With r2SCAN, we obtain for the vacancy–Sr complex (v_O–Sr_Hf) in HfZrO4 (space group Pc, #7) (chemically ordered alloy, most stable configuration at every charge state) (remark: not checked against measurements) a minimum principal component of the elastic dipole tensor, charge state -2, Fermi level at the valence band maximum (positive for expansion) of 9.8 eV, an intermediate principal component of the defect elastic dipole in charge state -2, Fermi energy at the valence-band maximum, positive for a defect that expands the host of 16.0 eV and a largest principal elastic dipole component, q = -2, Fermi level referenced to and set at the VBM (positive sign for lattice dilation) of 20.0 eV.
Calculations on an O atom (bonded to 2 In and 2 Zn; 3.11 Å from the defect) at an O vacancy with one H 2.6 Å away (charge +1; as H on metal; the missing O was bonded to 1 In and 3 Zn; the metals nearest to the vacant site are Zn at 2.4 Å, Zn at 2.6 Å, Zn at 2.7 Å, In at 2.9 Å and Zn at 3.1 Å) in non-crystalline In-Zn oxide of metal composition In:Zn = 1:5 with r2SCAN (remark: not checked against measurements; a learned potential made the glass; includes a lasting rearrangement of the glass; without the cell's charged background, about 0.2 eV higher per unit of positive charge; with the core hole its sign may differ) yield an initial-state ΔBE(O 1s) vs. the O mean in the defect-free film of 0.58 eV and an O 1s binding energy shift in the initial-state approximation, relative to the same atom without the defect of 0.35 eV.
With HSE06, we obtain for W on Ga's site with added H near the interface of amorphous Al2O3 on β-Ga2O3(-201) (0.3 Å into the β-Ga2O3 from interface 1) (remark: one site in one model; a metastable level; includes a wider rearrangement of the stack; its depth differs with its charge; not checked against measurements) an ε(-1/-2) above the β-Ga2O3 valence band maximum of 3.80 eV.
With HSE06, we obtain for the vacancy–Si complex (v_Hf–Si_Hf) in HfSiO4 (space group I4_1/amd, #141) (charge -1, spin 1/2, about C1 symmetry, nucleus: O with 1 Si at 1.63 Å and 2 Hf at 2.11 to 2.32 Å, 2.78 Å from the atom with the most spin) an isotropic ¹⁷O hyperfine constant A_iso of -5.21 MHz, an anisotropic ¹⁷O hyperfine coupling constant b (A∥ = a + 2b) of -4.87 MHz, an oxygen-17 quadrupole coupling constant (QCC) of 2.98 MHz, a nuclear quadrupole coupling asymmetry η of 0.88, a spin-up minus spin-down electron count in the atom's Voronoi cell of 0.025 electrons and a l = 0 projected spin population in the atom's PAW sphere of 0.001 electrons.
With HSE06 on r²SCAN geometries, we obtain for an O atom (bonded to 2 In and 2 Zn; 3.31 Å from the defect) at an O vacancy (charge +2; the missing O was bonded to 1 In and 3 Zn; nearest metals Zn at 1.6 Å, Zn at 2.2 Å, Zn at 2.2 Å, In at 3.2 Å and In at 3.3 Å) in non-crystalline In-Zn oxide of metal composition In:Zn = 1:2 (remark: such values missed their lab check; a learned potential made the glass; includes a lasting rearrangement of the glass) a C_Q(¹⁷O) of 2.19 MHz.
With r2SCAN, we obtain for a vacancy on the Ga site near the interface of Al2O3 and In0.5Ga0.5As (110) (d = 5.0 Å from interface 1 on the In0.5Ga0.5As side, upper In0.5Ga0.5As (110) face contacting Al2O3, 4×As coordination) (remark: one site in one model; a metastable level in HSE06; includes a wider rearrangement of the stack; not converged with the cell's size; the same calculation in HSE06 missed its lab check) a thermodynamic charge transition level ε(-2/-3) referenced to the In0.5Ga0.5As valence band maximum of 0.16 eV.
Calculations on interstitial N next to a vacancy of Ti in TiSi (space group Pnma) with LAK + defect scattering theory (remark: not checked against measurements; only the initial slope, as a whole at.% may add far less) yield a direction-averaged residual resistivity per atomic percent in the dilute limit of 123 μΩ cm per at.%.
Calculations on a C atom (bonded to H and 2 O) of intact adsorbed HCOOH on aminated monoclinic HfO2(001), with 3.8 bridging NH2 and 3.8 bridging OH per nm² (coverage 0.95 per nm²) with r²SCAN ΔSCF on r²SCAN+rVV10 geometries (remark: not checked against measurements; the surface is metastable, as it has a lower form; at best metastable, as a reacted form is lower) yield an initial-state contribution to the C 1s core-level shift relative to C bonded to H and 2 O in gaseous HCOOH of 0.54 eV.